Simulation summary

Sb2S3 in Pnma; PBE+D3(BJ); mean electron effective mass 0.52 electron masses
CoVSi in F$\bar{4}$3m; PBEsol; mean electron effective mass 0.35 electron masses
Cd$_{2}$MgSe$_{2}$S in P2$_{1}$; GLLB-SC; mean electron effective mass 0.19 electron masses
Ti4PdPt3Si4 in P-43m; PBEsol; mean electron effective mass 0.52 electron masses